Computed values

r2SCAN+rVV10 run on amorphous SiO2 with 4.1 OH per nm², reaction O-SiH2I* + H2O → O-SiH2(OH)* + HI (co-reactant's ligand exchange; following O-H* + SiH2I2 → O-SiH2I* + HI; the grafted Si is bonded to one O of the surface), 1.45 nm² cell (remark: one patch of a glass that a learned potential made) finished: lower bound on the imaginary vibrational wavenumber of the transition state = 126 cm⁻¹
r2SCAN+rVV10 run on Cu native-oxide surrogate, Cu₂O(100) with 5.6 bridging OH per square nanometer, reaction O-H* + hexyne → O-(hexyne·H)* (hexyne = 3-hexyne), 1.43 nm² of surface per supercell finished: lower bound on the magnitude of the imaginary vibrational frequency at the transition state = 105 cm⁻¹, ZPE correction to E_TS (reference: separated reactants) = -0.03 eV
r2SCAN+rVV10 run on clean (101̄0) face of GaN, reaction Si (adatom) + Ga (top layer) → Si (top layer) + Ga (adatom) (an adatom's exchange into the top layer), slab model with a 1.32 nm² lateral cell finished: lower bound on the imaginary vibrational wavenumber of the transition state = 95 cm⁻¹
r2SCAN+rVV10 run on β-Si₃N₄(0001) slab capped with 6.0 NH₂/nm² and 6.0 NH/nm², etch step (*N)2(*NH)Ge(NH2) + HCl(g) → (*N)2(*NH)GeCl + NH3(g) (HCl replacing NH2; Ge in place of the reacting Si atom), simulation box with 1.50 nm² in-plane area (remark: the saddle covers only a later part of the step; so low a frequency is only rough) finished: ν_imag(TS) (lower bound) = 190 cm⁻¹
r2SCAN+rVV10 run on SiC (4H polytype, (0001) surface, one OH on every top Si), etch step (*C)3Si(OH) + H2O(g) + H2O(g) → (*C)2Si(OH)2 + *CH + H2O(g) (H2O breaking the Si-C back bond, with a second H2O as the proton's relay), simulation box with 0.98 nm² in-plane area (remark: on the hexagonally stacked one of this polytype's two terraces; the saddle covers only a later part of the step) finished: ν_imag(TS) (lower bound) = 666 cm⁻¹
r2SCAN+rVV10 run on a-InGaZnO₄ with 6.9 OH/nm², reaction O-AlMe2* + H2O → O-AlMe(OH)* + CH4 (co-reactant's ligand exchange; following O-H* + AlMe3 → O-AlMe2* + CH4; the grafted Al is bonded to one O and one OH of the surface), slab model with a 1.16 nm² lateral cell (remark: one patch of a glass that a learned potential made; other bonds change too) finished: lower bound on the imaginary vibrational wavenumber of the transition state = 989 cm⁻¹
r2SCAN+rVV10 run on bare W(110), reaction C5H7O2* + NH3 → Hacac + NH2* at a full inhibitor layer of acetylacetone (enol) (bound by Hacac → C5H7O2* + ½ H2; 2.7 per nm²), 1.48 nm² cell finished: lower bound on the magnitude of the imaginary vibrational frequency at the transition state = 1111 cm⁻¹, ZPE correction to E_TS (reference: separated reactants) = 0.00 eV
r2SCAN+rVV10 run on Si(100)-(2×1), with one H on each dimer atom, etch step (*Ge)2(*SiH)SiF + HF(g) + H2O(g) → (*Ge)(*SiH)SiF2 + *GeH + H2O(g) (HF breaking the Si-Ge back bond, with H2O as the proton's relay; Ge in place of two of the site's Si neighbours), 1.18 nm² cell (remark: the saddle covers only a later part of the step) finished: lower bound on ν‡, the imaginary frequency at the saddle point = 178 cm⁻¹
r2SCAN+rVV10 run on H-terminated Si₀.₅Ge₀.₅(100)-(2×1) with one H per dimer atom, etch step (*GeH)(*Si)2SiF + HF(g) + H2O(g) → (*GeH)(*Si)SiF2 + *SiH + H2O(g) (HF breaking the Si-Si back bond, with H2O as the proton's relay), scission of the 2.36 Å bond at the Si center initially coordinated by one F (1.62 Å), two Si (2.35, 2.36 Å) and one Ge (2.46 Å), 1.22 nm² cell (remark: one random arrangement of the alloy; so low a frequency is only rough) finished: ν_imag(TS) (lower bound) = 112 cm⁻¹
r2SCAN+rVV10 run on amorphous WO₃ with an OH density of 4.1 nm⁻², as a model of native W oxide, reaction Ru(dmpd)2 → C14H21Ru* + H* (by C-H scission; Ru(dmpd)2 = bis(2,4-dimethylpentadienyl)ruthenium), 1.46 nm² of surface per supercell (remark: an unconfirmed saddle; one patch of a glass that a learned potential made) finished: lower bound on the magnitude of the imaginary vibrational frequency at the transition state = 1371 cm⁻¹
r2SCAN+rVV10 run on hydroxylated anatase TiO₂(001) with 4.7 terminal OH/nm², etch step *Ti + *OH + HCl(g) + H2O(g) → *Ti-Cl + H2O(g) + H2O(g) (HCl turning OH into H2O, with H2O as the proton's relay), periodic surface cell, 1.28 nm² in area (remark: the saddle covers only a later part of the step) finished: lower bound on ν‡, the imaginary frequency at the saddle point = 58 cm⁻¹
r2SCAN+rVV10 run on Ge(100)-(2×1):H with one H per dimer atom, etch step (*Ge)2(*GeH)GeF + HF(g) + NH3(g) → (*Ge)(*GeH)GeF2 + *GeH + NH3(g) (HF breaking the Ge-Ge back bond, with NH3 as the proton's relay), simulation box with 1.28 nm² in-plane area (remark: the saddle covers only a later part of the step) finished: ν_imag(TS) (lower bound) = 744 cm⁻¹
r2SCAN+rVV10 run on pristine wurtzite ZnO(101̄0), etch step COF2(g) → COF (on 1 O and 1 Zn) + F (on 2 Zn) (COF2 breaking its C-F bond), simulation box with 1.34 nm² in-plane area (remark: the saddle covers only a later part of the step; so low a frequency is only rough) finished: ν_imag(TS) (lower bound) = 154 cm⁻¹